{"formula": "monoclinic SbTeSe", "sg": "No. 12", "xc": "r²SCAN+D4", "compression modulus [GPa]": 24}
{"formula": "trigonal CaTi2N3", "sg": "No. 164", "xc": "revTPSS", "net spin moment [μB/atom]": 0.0}
{"formula": "triclinic Cr8O21", "sg": "No. 2", "xc": "r2SCAN meta-GGA", "shear modulus [GPa]": 17, "elastic modulus (E) [GPa]": 44}
{"formula": "monoclinic Zr6C3O2", "sg": "No. 12", "xc": "DFT (PBEsol)", "shear modulus [GPa]": 119, "elastic modulus (E) [GPa]": 297}
{"formula": "tetragonal BiCu3Se4", "sg": "No. 121", "xc": "r2SCAN meta-GGA", "shear modulus [GPa]": 17, "elastic modulus (E) [GPa]": 47}
{"formula": "tetragonal Ag3Hg2In3Se8", "sg": "No. 81", "xc": "the study of doping limits (r²SCAN+rVV10, against HSE06's band edges)", "EC − EF at the n-type doping limit [eV]": -0.343, "p-type pinning energy relative to the VBM [eV]": 0.41}
{"formula": "hexagonal Na2ReO3", "sg": "No. 193", "xc": "r²SCAN+rVV10", "D_calc [g/cm³]": 5.87, "E_compound − E_competing phases [meV per atom]": -39, "cohesive energy Ec [eV per atom]": 4.99}
{"formula": "trigonal HgSb2", "sg": "No. 164", "xc": "r2SCAN meta-GGA", "volume per atom [A^3/atom]": 30}